Calculated properties

| crystal | space group | system | method | remark | result |
|---|---|---|---|---|---|
| Be8BAsSe2S6 | P3m1 | - | a fit to the RPA's screening (on r2SCAN's bands) | - | inverse screening length μ 1.31 Å⁻¹ |
| PbHgS | P21/m | temperature: 600, bands: hse06, doping: 20 | Boltzmann transport at a constant relaxation time (r2SCAN's bands fitted to HSE06's, with spin-orbit coupling) | - | S (n-type, 10²⁰ cm⁻³, 600 K, constant τ) -199 μV/K; n-type conductivity mass at 600 K and a doping level of 10²⁰ cm⁻³ 0.36 m0; Fermi surface complexity factor at 600 K for an electron concentration of 10²⁰ cm⁻³ 4.8; power factor S²σ at optimal electron doping at 600 K for a relaxation time of 10 fs 65.9 μW/(cm K²); maximum n-type power factor along the best axis at 600 K (τ = 10 fs) 87.5 μW/(cm K²); n-type power factor anisotropy at 600 K (best-axis peak over worst-axis value at the same doping) 2.1 |
| GaGeP | P3m1 | (10-11) surface | DFT-r2SCAN | - | surface energy per unit area 1.10 J/m² |
| Zn2NiO4(103) | P4122 | without spin polarization | r2SCAN+U | may be polar | surface energy per unit area 1.55 J/m² |